First-principles data

In4Mg7Ca3 (C2/m) was studied in DFT (r2SCAN), where its ΔHf equals -0.30 eV/atom.
Within r2SCAN+U, V3O4F2 (P2_1) is found to have a ΔHf of -2.72 eV/atom.